Si0.5Ge0.5(100), with OH on each dimer's Si and H on its Ge, on alternate sides of the row, reaction Ge-H* + MoOCl4 → Ge-MoOCl3* + HCl, 1.22 nm² cell, gas at 10 Pa; transition-state theory on rev-vdW-DF2//r2SCAN+rVV10 (remark: this method missed its lab check on sticking probabilities; an electron probably moves on adsorption; one random arrangement of the alloy; with estimated vibrations); log k (base 10, k in s⁻¹) for the surface reaction from the adsorbed state at 250 °C: 4.2
amorphous Si3N4 with 4.3 NH2 and 4.3 NH per nm², reaction N-H* + Ni(dmap)2 → N-Ni(dmap)* + Hdmap (Ni(dmap)2 = bis(1-dimethylamino-2-propoxo)nickel), 2.33 nm² cell; rev-vdW-DF2//r2SCAN+rVV10 (remark: r2SCAN+rVV10 missed its lab check on barriers; a structure isn't fully relaxed; its edge-sharing tetrahedra may be unusually reactive; its electronic state is in doubt; one patch of a glass that a learned potential made; the slab has a lower form); ETS relative to the separated reactants: 0.14 eV
O-Ru(C5H5)*-bearing amorphous TiO2 (4.1 OH per nm²) from O-H* + Ru(C5H5)2 → O-Ru(C5H5)* + C5H6, reaction Ru(C5H5)* + H2 → RuH(C5H5)* + H* (with that H on an atom that held the fragment), 1.46 nm² cell, gas at 10 Pa; transition-state theory on HSE06-D3(BJ)//r2SCAN+rVV10 (remark: not checked against measurements; a lower path may exist; one patch of a glass that a learned potential made; the path runs on past a lower product); log10 of the reverse rate constant in s⁻¹ at 250 °C: 8.9
hexagonal-phase La2O3(0001) hydroxylated to 10.0 OH groups/nm², reaction O-H* + Ru(EtCp)2 → O-Ru(EtCp)* + EtCpH (Ru(EtCp)2 = bis(ethylcyclopentadienyl)ruthenium) at a full inhibitor layer of aniline (bound by aniline + OH* → C6H6N* + H2O; 3.3 per nm²), less one molecule per cell,, 1.20 nm² cell; optB88-vdW//r2SCAN+rVV10 (remark: not checked against measurements; the slab has a lower form; the surface has many forms, and lower ones may exist); ETS relative to the separated reactants: 1.46 eV; activation energy Ea referenced to the adsorbed state: 2.61 eV; ΔETS, inhibited minus uninhibited surface, each at its best site: 0.38 eV
OH-terminated amorphous SiO2 (4.1 OH nm⁻²), reaction O-H* + Co(iPr-amd)2 → O-Co(iPr-amd)* + HiPr-amd (Co(iPr-amd)2 = bis(N,N'-diisopropylacetamidinato)cobalt) at a full inhibitor layer of (dimethylamino)trimethylsilane (bound by SiMe3(NMe2) + H* → SiC3H9* + C2H7N; 2.8 per nm²), 1.45 nm² cell, gas at 10 Pa; transition-state theory on ωB97M-V//r2SCAN+rVV10 (remark: not checked against measurements; a higher saddle may lie on the way; from a constrained structure, not a true saddle; one patch of a glass that a learned potential made; the slab has a lower form; the true top may be higher; with estimated vibrations); log10 of the site-normalised net rate (s⁻¹) at 150 °C, parallel reactions not considered: -22.8; log10 of the site-normalised net rate (s⁻¹) at 250 °C, parallel reactions not considered: -19.8; log10 of the site-normalised net rate (s⁻¹) at 350 °C, parallel reactions not considered: -17.7
Pt (111), bare, tricarbonyl(trimethylenemethane)ruthenium adsorbed on a full inhibitor layer of acetic acid (bound by AcOH → C2H3O2* + ½ H2; 7.2 per nm²), less one molecule per cell,, 1.67 nm² cell; rev-vdW-DF2//r2SCAN+rVV10 (remark: not checked against measurements); ΔE_ads for the molecularly adsorbed state (negative = stable): -0.42 eV
Ru (0001), bare, reaction CoCp2 → C10H9Co* + H* (by C-H scission; CoCp2 = bis(cyclopentadienyl)cobalt) at a full inhibitor layer of butanethiol (bound by BuSH → C4H9S* + ½ H2; 5.7 per nm²), less one molecule per cell,, 1.57 nm² cell, gas at 10 Pa; transition-state theory on rev-vdW-DF2//r2SCAN+rVV10 (remark: not checked against measurements; the inhibitors move aside, over an unknown barrier; with estimated vibrations); Arrhenius activation energy of the reaction from the adsorbed state at 250 °C: 0.84 eV; log k (base 10, k in s⁻¹) for the surface reaction from the adsorbed state at 250 °C: 3.6; log10 of the reverse rate constant in s⁻¹ at 250 °C: 6.3; lg of the reactive collision probability at the surface at 250 °C: -9.5
OH-terminated amorphous HfO2 (6.7 OH nm⁻²), reaction O-H* + Hf(NMe2)4 → O-Hf(NMe2)3* + HNMe2 (Hf(NMe2)4 = tetrakis(dimethylamido)hafnium) at a full inhibitor layer of imidazole (bound by imidazole + OH* → C3H3N2* + H2O; 3.3 per nm²), less one molecule per cell,, 1.19 nm² cell, gas at 10 Pa; transition-state theory on HSE06-D3(BJ)//r2SCAN+rVV10 (remark: not checked against measurements; from a constrained structure, not a true saddle; one patch of a glass that a learned potential made; with estimated vibrations); log10 of the site-normalised net rate (s⁻¹) at 150 °C, parallel reactions not considered: 4.1; log10 of the site-normalised net rate (s⁻¹) at 250 °C, parallel reactions not considered: 4.1; log10 of the site-normalised net rate (s⁻¹) at 350 °C, parallel reactions not considered: 3.8
0.50 ML O/Mo(110) in the (2×1) phase (3-fold hollow sites), reaction [C4H9S]* + Hf(NMe2)4 → NMe2* + [C4H9S]Hf(NMe2)3 (Hf(NMe2)4 = tetrakis(dimethylamido)hafnium) at a full inhibitor layer of butanethiol (bound by BuSH → C4H9S* + ½ H2; 5.0 per nm²), 1.82 nm² cell, gas at 10 Pa; transition-state theory on optB88-vdW//r2SCAN+rVV10 (remark: not checked against measurements; from a constrained structure, not a true saddle; with estimated vibrations); Arrhenius activation energy of the reaction from the adsorbed state at 250 °C: 3.50 eV; log k (base 10, k in s⁻¹) for the surface reaction from the adsorbed state at 250 °C: -26.0; lg of the reactive collision probability at the surface at 250 °C: -37.1
W (110), bare, reaction [C11H26NSi]* + HfCp(NMe2)3 → NMe2* + [C11H26NSi]Hf(C5H5)(NMe2)2* (HfCp(NMe2)3 = (cyclopentadienyl)tris(dimethylamido)hafnium) at a full inhibitor layer of (dimethylamino)dimethyl(octyl)silane (bound by SiMe2(nOct)(NMe2) → SiC11H26N* + CH3*; 1.3 per nm²), 1.48 nm² cell; optB88-vdW//r2SCAN+rVV10 (remark: not checked against measurements; from a constrained structure, not a true saddle); ETS relative to the separated reactants: 3.68 eV; activation energy Ea referenced to the adsorbed state: 4.89 eV
pristine TiN(100), tricarbonyl(cycloheptatriene)molybdenum adsorbed on a full inhibitor layer of ethanol (bound by EtOH → C2H5O* + ½ H2; 6.7 per nm²), less one molecule per cell,, 1.78 nm² cell; r2SCAN+rVV10; interatomic distance of the closest molecule–inhibitor hydrogen–hydrogen pair: 2.05 Å; vertical distance of the precursor's Mo above the undisturbed layer's highest heavy atom: 2.4 Å; Q_Bader(adsorbate): -0.01 e
OH-terminated amorphous Al2O3 (7.2 OH nm⁻²), H2O adsorbed on a full inhibitor layer of butylphosphonic acid (bound by BuPO3H2 + OH* → PC4H10O3* + H2O; 5.4 per nm²), 1.11 nm² cell; optB88-vdW//r2SCAN+rVV10 (remark: r2SCAN+rVV10 missed its lab check on layers' densities and losses; one patch of a glass that a learned potential made; the reference surface relaxed to a lower form; the slab has a lower form); ΔE_ads for the molecularly adsorbed state (negative = stable): -0.37 eV